DFT results

Task: estimate the DFT (LDA) result for a two-dimensional crystal of CdI2-type ferrous bromide (thickness of 2 layers).
Answer: work function Φ 5.1 eV

Q: What does DFT-HSE06 give for a two-dimensional crystal of Cd2CaSrBr8 (remark: doubtful: it includes the strain energy of another functional's geometry)?
A: The ΔE_mix vs. isostructural 2D CaCdBr4 and 2D SrCdBr4 is 0.885 meV atom⁻¹.

Task: estimate the SCAN result for famatinite (Cu3SbS4).
Answer: average DOS within approximately ±0.4 eV of the Fermi level 0.258 states/eV per atom

Task: estimate the DFT-HSE06 result for a V_Pb^{0} center in clausthalite (lead(II) selenide) (supercell of 32 atoms) (remark: doubtful: differences from other cells or methods may come from unequal k-meshes, smearings or other settings).
Answer: net spin magnetic moment per cell 2 μ_B and maximum spin magnetic moment on a single atom 0.091 μ_B

Task: estimate the MS2 result for a (10-11)-oriented surface of Ba2P (space group #166) (7.8-Å-thick slab).
Answer: average DOS within approximately ±0.2 eV of the Fermi level 0.581 states/eV per atom

Q: What does DFT-PBE give for a (001)-oriented film of palladium (≈10-Å-thick layer)?
A: The work function Φ is 4.9 eV.

Task: estimate the DFT-PBEsol result for a (100)-oriented surface of indium bismuthide (space group #129) (9.9-Å-thick slab).
Answer: work function Φ 4.0 eV

Task: estimate the DFT-r2SCAN result for nickel monoaluminide (space group #12).
Answer: average DOS within approximately ±0.2 eV of the Fermi level 0.489 states/eV per atom